{"formula": "Cs5Nb2S4Cl9", "sg": "Immm", "xc": "r²SCAN and r²SCAN+rVV10", "clamped-ion dielectric permittivity ε(∞)": 3.22, "ionic part of the relative permittivity": 2.57, "refractive index": 1.79, "refractive index anisotropy (Δn)": 0.089, "optical reflectivity at photon energies below E_g": 0.081, "optical polarizability [Å³ per formula unit]": 61.1}